Calculated properties

| Crystal | Space group | Case | Theory | Remark | Result |
|---|---|---|---|---|---|
| amorphous In-Ga-Zn oxide (In:Ga:Zn = 2:1:3) | - | O atom (bonded to 2 In, 1 Ga and 1 Zn; 3.33 Å from the defect) at interstitial H (charge +1; as a hydroxyl; nearest metals Zn at 2.4 Å, Zn at 2.4 Å, In at 2.5 Å, In at 2.6 Å and In at 2.7 Å) | LAK on r2SCAN geometries | such values missed their lab check; a learned potential made the glass | quadrupole coupling C_Q of ¹⁷O 3.00 MHz |
| InSb (indium antimonide) | #216 | shear plane (111), shear direction [-1-12], remaining stresses zero | RPBE | the same calculation in r2SCAN missed its lab check | ideal shear strength (first peak of the true stress) 3.74 GPa |
| TaSi2 (tantalum silicide) | #180 | Ta-site Y | r²SCAN | not checked against measurements | solution energy (against bulk Y and bulk Ta) 1.66 eV |
| OH-terminated Si(111) (one OH per top Si) with 7.8 OH per nm² replaced by F | - | reaction OH(surface) + HF(g) → F(surface) + H2O(g), 1.15 nm² supercell | HSE06//r2SCAN+rVV10 | r2SCAN+rVV10 missed its lab check on metals | mean reaction energy (from zero up to this coverage) -0.31 eV; mean reaction energy (from 5.2 per nm² up to this coverage) -0.28 eV |
| monoclinic HfO2 | - | defect pair of Hf-site Mg and Hf-site Ti, charge -1, spin 1/2, about C1 symmetry, nucleus: Ti with 7 O at 1.78 to 2.40 Å, part of the defect, 4.2 Å from the atom with the most spin | HSE06 | not checked against measurements; this charge is never the stable one | quadrupole coupling eQVzz/h of ⁴⁷Ti -20.8 MHz; field-gradient asymmetry η 0.84 |
| cubic diamond (C) | - | defect pair of substitutional N and substitutional Sn, charge 0, spin 1/2, about Cs symmetry, nucleus: C with 4 C at 1.54 to 1.55 Å, 2.52 Å from the atom with the most spin, mean of 2 alike | r2SCAN on HSE06 geometries | - | net spin on the atom (in its Voronoi cell) 0.009 electrons |
| interstitial H in amorphous In-Al oxide (In:Al = 2:1) | - | mean over sites | DD-PBE0 | a learned potential made the glass; not checked against measurements | transition level below conduction band (+1/-1, counting only the hydride at -1) -0.36 eV |
| OH-terminated α-cristobalite SiO2(101) with 4.9 single Si-OH groups per nm² | - | band of the O-H stretch of weakly hydrogen-bonded OH bonded to Si (the lower in wavenumber of 2 such; one mode per cell) at the reacting site before the step Hf-O-H* + AlMe3 → Hf-O-AlMe2* + CH4 (earlier: HfCl4 binds at O-H and loses Cl as HCl, then H2O replaces the grafted group's Cl with OH, releasing HCl (three times)), 1.6 nm² surface cell | r2SCAN+rVV10 | - | mean length of the stretching bonds 0.969 Å; Cartesian force constant between the bond's two atoms (along the bond) 46.8 eV/Å²; hydrogen-bond length from H to O 2.29 Å |